Simulation summary

PBEsol on HSE06 geometries run on m-hafnium oxide, osmium-on-hafnium substitution (Os_{Hf}), charge +2, spin 1, about C1 symmetry, nucleus: O with 1 Os at 1.97 Å and 2 Hf at 2.12 Å, 1.97 Å from the atom with the most spin finished: Fermi contact hyperfine coupling a_iso of ¹⁷O = -3.56 MHz, anisotropic ¹⁷O hyperfine coupling constant b (A∥ = a + 2b) = -3.93 MHz, CQ(¹⁷O) = -5.10 MHz, net unpaired spin inside the atomic Voronoi polyhedron = 0.063 electrons